{"formula": "Eu2Ta5O9", "sg": "P4/mmm", "xc": "DFT-r2SCAN", "B_0 [GPa]": 216}
{"formula": "K₃MoF₆", "sg": "Fm-3m, No. 225", "xc": "r2SCAN+U", "calculated E_g (direct) [eV]": 3.70}